Calculated properties

tetragonal LiKO in I4/mmm was studied in PET-OMAD-S (machine-learned potential), where its B_0 equals 29 GPa.

β-Mg2P2O7 in C2/m (-0.8% biaxial strain in the (001) plane) was studied in DFT-PBEsol, where its distance from P to its farthest first-shell neighbor equals 1.576 angstrom and its lattice strain Δd/d_0 of the (001) planes equals 0.690 %.